Calculated properties

Task: estimate the GGA-PBEsol result for Al2 Ga1 N3 [Imm2] (at 6 GPa) (remark: without LO-TO splitting).
Answer: highest-frequency Γ mode without LO–TO splitting 745 cm-1

Task: estimate the GGA-PBEsol result for Rh2 Ta1 [Cmmm].
Answer: electronic density of states near the Fermi level (within about 0.2 eV) 0.494 states/eV per atom

Task: estimate the GAM result for Pb1 S1 Se1 Sn1 [P2/m] (uniaxial strain ε = -1.5% along [100]).
Answer: theoretical lowest direct bandgap 0.279 eV

Task: estimate the WC result for SrCaSc2P2O2 [Pm] (remark: doubtful: it includes the strain energy of another functional's geometry).
Answer: ΔHf -2.13 eV atom⁻¹

Task: estimate the PBEsol+D3(BJ) result for Ca1 I1 Li1 Te1 [R3m].
Answer: ΔHf -1.33 eV atom⁻¹

Q: What does PET-MAD-S 1.6 (machine-learned potential) give for Cd1 Cu2 S4 Ti1 [I4̄2m]?
A: The bulk modulus K is 79 GPa.

Task: estimate the DFT-LDA result for V5In [Cmmm].
Answer: electronic density of states near the Fermi level (within about 0.2 eV) 0.853 states/eV per atom

Task: estimate the r²SCAN result for Au1 Ni2 Sn2 [P3m1] (at 12 GPa).
Answer: volume per atom 15.7 Å^3/atom

Q: What does DFT-LDA give for N1 Se1 Ti1 Zr1 [R3m]?
A: The volume per atom is 14.0 Å^3/atom.

Q: What does PET-OMAD-S (machine-learned potential) give for C1 Si6 Sn5 [C2]?
A: The bulk modulus K is 71 GPa.

Task: estimate the GGA-PBEsol result for Ag1 Ba2 Cu1 P2 [P6̄m2].
Answer: ΔHf -0.76 eV atom⁻¹

Q: What does TPSS give for C1 Hf3 N3 Ta1 [P3m1] (remark: doubtful: it includes the strain energy of another functional's geometry)?
A: The ΔHf is -1.42 eV atom⁻¹.

Task: estimate the DD-RSH-CAM result for CsK2InCl4 [P2/m] (on the lattice of RbK2InCl4).
Answer: theoretical band gap 5.74 eV

Task: estimate the PET-OMat-S (machine-learned potential) result for As1 Au1 Sr1 [P6₃/mmc].
Answer: volume per atom 25.5 Å^3/atom

Task: estimate the SCAN+rVV10 result for Li2RhO2F [P-3m1].
Answer: ΔHf -2.12 eV atom⁻¹

Task: estimate the HSE result for Ag5 Sr1 [P6/mmm] (+3% biaxial strain parallel to (112̄0), zero out-of-plane strain).
Answer: theoretical band gap 0.00 eV

Task: estimate the GGA-PBEsol result for A-gadolinium oxide (biaxially strained by -1.2% in the (101̄0) plane).
Answer: lowest q = 0 optical phonon frequency ν_opt (minus sign if imaginary) 105.2 cm-1

Q: What does vdW-DF give for Hf2 S4 Se2 Sn1 [P3̄m1]?
A: The theoretical lowest direct bandgap is 0.982 eV.

Task: estimate the HSE result for Al4 As3 Ga1 Sb2 [R3m].
Answer: theoretical band gap 1.22 eV

Q: What does PET-OMat-S (machine-learned potential) give for Li1 N1 O1 Pb1 [R3m]?
A: The volume per atom is 15.1 Å^3/atom.

Task: estimate the r²SCAN result for Ba2Cu2STeSe [Cm].
Answer: lowest q = 0 optical phonon frequency ν_opt (minus sign if imaginary) 42.62 cm-1

Q: What does r²SCAN give for In2 Na4 P1 Sb1 [Amm2]?
A: The ΔHf is -0.24 eV atom⁻¹.

Q: What does LAK give for Ga1 O1 Ti6 [R3̄]?
A: The ΔHf is -0.86 eV atom⁻¹.

Task: estimate the rev-vdW-DF2 result for Hf1 Pt1 Se6 Zr1 [P3m1] (biaxially strained by -1% in the (0001) plane).
Answer: volume per atom 24.0 Å^3/atom

Q: What does r²SCAN give for Zr4AgCu [I422]?
A: The electronic density of states near the Fermi level (within about 0.2 eV) is 1.265 states/eV per atom, the direction-averaged Drude plasma frequency is 3.312 eV, the Drude plasma frequency for light polarized in the basal plane is 3.345 eV, the intraband plasma energy for polarisation parallel to the c axis is 3.248 eV, the mean ρ0 × λ over crystal directions is 12.01 10⁻¹⁶ Ω m² and the ab-plane ρ × λ is 11.86 10⁻¹⁶ Ω m².

Q: What does SG4 give for Ga2 Nb1 Pd2 Zr1 [Pm] (remark: doubtful: it includes the strain energy of another functional's geometry)?
A: The enthalpy of mixing ΔH_mix from the I4mm end members NbPdGa and ZrPdGa is 7.843 meV per atom.

Task: estimate the GGA-PBEsol result for Ag2ZnSnS4 [Pc] (+0.75% biaxial strain in the (001) plane).
Answer: lowest q = 0 optical phonon frequency ν_opt (minus sign if imaginary) 36.53 cm-1

Q: What does GGA-PBEsol give for SrRu3Ga2 [P6/mmm]?
A: The stiffness matrix element C13 is 108.1 GPa, the stiffness matrix element C33 is 256.0 GPa, the stiffness matrix element C44 is 73.58 GPa, the largest on-site spin moment is 0.671 μ_B, the Poisson's ratio (Voigt–Reuss–Hill average) is 0.327 and the polycrystalline longitudinal sound velocity is 5.090 km s⁻¹.

Task: estimate the HISS result for Ba2LaRuO6 [R-3] (remark: not the ground state; without LO-TO splitting).
Answer: highest-frequency Γ mode without LO–TO splitting 793 cm-1

Task: estimate the r²SCAN result for Cd2 Rb2 Sn1 Te4 [C2/m] (in the Cs₂Cd₂SnTe₄ lattice).
Answer: average ε∞ 6.857 and directionally averaged long-wavelength refractive index 2.619

Q: What does HSE give for Lu3 O1 Y1 [Pm3̄m] (at 0.5 GPa)?
A: The volume per atom is 23.1 Å^3/atom.

Q: What does r2SCAN+rVV10+SOC give for Au1 Ga1 Mg2 S4 [I4̄2m]?
A: The volume per atom is 21.6 Å^3/atom.